First-principles data

Ag4Zn5 (I4/mmm) by PET-OMat-S (machine-learned potential) → shear modulus (Hill average) 17.20 GPa, Young's modulus (Hill average) 48.32 GPa, elastic constant C11 126.5 GPa, elastic constant C12 48.47 GPa, elastic constant C13 79.39 GPa, elastic constant C33 95.74 GPa
AuBaSbSe3 (010) (P21/m), d_slab = 4.1 Å by HSE06 → ionization potential 5.20 eV